Computed values

WC predicts that Tl₂IrBr₅ [P4/mmm] (remark: doubtful: it includes the strain energy of another functional's geometry) has a formation energy of -0.57 eV/atom.
GGA-PBEsol gives RbYBiH [R3m] (on the lattice of RbInBiH) a bulk modulus of 27 GPa.
GGA-PBEsol gives Cd₃Pb₂Se₅ [Imm2] an electron effective mass of 0.54 m_e.
r2SCAN+rVV10 gives Mg₂Ge₂Se₃Te₃ [Cm] a volume of 26.8 Å³/atom.
LDA+U predicts that NaPuCO₅ [P6₃/mmc] (+3.6% equibiaxial strain in (112̄0), other strain components zero) has a largest spin moment on one atom of 2.385 μB.
r²SCAN predicts that Rb2RuF6 [P-3m1] (on the lattice of Cs2RuF6) has a density of states within about 0.2 eV of the Fermi level of 0.614 states/eV per atom, a spin polarisation near the Fermi level of -100 % and a largest spin moment on one atom of 1.335 μB.
DFT-LDA gives Ca₂Ni₄AgBi₃ [P4̄m2] a volume of 19.5 Å³/atom.
r²SCAN predicts that BaAg₂CuF₈ [I4̄] (pressurized to 10 GPa) has a magnetic moment of 0.08 μB/atom.